Simulation summary

r2SCAN predicts that ZnSe in No. 160 has a mean Bader effective charge QB of Zn of 0.84 e and a mean Bader effective charge QB of Se of -0.84 e.
r2SCAN gives Mn2FeZn in P4mm a Fe-site Vzz of 0.70 ×10²¹ V/m², an asymmetry parameter of the electric field gradient at Fe of 0.00, a Zn-site Vzz of -2.76 ×10²¹ V/m², an asymmetry parameter of the electric field gradient at Zn of 0.00, a Zn NQCC (absolute value) of 8.13 MHz and a highest ν_NQR(Zn) of 2.44 MHz.
r2SCAN+U gives Pu7AsCl12 in No. 148 an As atomic magnetic moment μ(As) of -0.14 μ_B.
r2SCAN gives ordered Ta2Sn0.5Ge0.5C in No. 187 a Re(ε) at 633 nm of -0.91 and an ε″(633 nm) of 19.